Simulation summary

Task: estimate the DFT-HSE06 result for neutral Ar in an interstitial position (Arᵢ) in hexagonal AlNb₄GeC₂ in P6̄m2 (32-atom cell, from the pure elements) (remark: doubtful: it includes the strain energy of another functional's geometry).
Answer: energy of formation 7.92 eV

Q: What does DFT-r2SCAN give for tetragonal potassium uranate (001) in I4/mmm (6.6 Å film)?
A: The electron affinity is 1.87 eV.

Task: estimate the DFT-PBEsol result for a neutral Ag-on-Cr antisite in Ag2NiCr2Se6 in C2/m (33-atom cell, from the pure elements).
Answer: energy of formation 1.35 eV

Q: What does DFT-r2SCAN give for hexagonal IrV₃Zr₂ in P6₃/mmc?
A: The V/N is 16.5 Å³ per atom.

Task: estimate the DFT-r2SCAN result for Cd-site Bi (Bi_Cd) in rhombohedral CrCdF₆ in R3̄ (1 in 4).
Answer: a-axis lattice constant 5.148 Å, c lattice constant 14.24 Å, average distance from the dopant site to its 6 nearest neighbors 2.267 Å and lattice volume change on a per-atom basis 2.308 %

Q: What does vdW-DF give for tetragonal Al₅ZnCo₄ (110) in P4/mmm (6.0 Å film)?
A: The WF is 4.53 eV.

Task: estimate the MS-PBEl result for neutral antisite Al on the Sb sublattice (Al_Sb) in orthorhombic ordered AlP₀.₂₅As₀.₂₅Sb₀.₅ in Amm2 (48-atom cell, from the pure elements) (remark: doubtful: it includes the strain energy of another functional's geometry).
Answer: energy of formation 2.44 eV

Q: What does AK13 give for P-site S (S_P) (6-fold site) in orthorhombic AuRbCsP in Amm2 (1 in 8)?
A: The calculated max. energy gap near EF is 1.679 eV and the calculated energy separation between the highest filled and lowest empty states is 0.000 eV.